Calculated properties

hexagonal ordered Hf0.5Zr0.5N (#187) was studied in PBEsol (remark: doubtful), where its average Fermi velocity equals 4.815 10⁵ m/s.